VNiSi (space group F-43m, #216), (110)-oriented surface, 3.8 Å thick layer
functional: DFT (PBEsol)
remark: doubtful
density of states N(E) averaged over approximately E<sub>F</sub> ± 0.2 eV: 0.425 states/eV per atom
near-E<sub>F</sub> spin polarization: 45.57 %

HfVSi (space group P4/nmm, #129)
functional: DFT (PBEsol)
E<sub>form</sub>: -0.77 eV atom⁻¹